DFT results

- displacement of H2O from neutral [VCl5(H2O)] by Cl⁻ in water to give the [VCl6]⁻ anion: LC-ωPBE-D3(BJ)/SMD//B3LYP-D4 with no outer waters (remark: the same calculation in ωB97M-V/SMD missed its lab check; the method's mean absolute error on like measurements is 8.8 log units) log₁₀ K_bind (25 °C) 7.3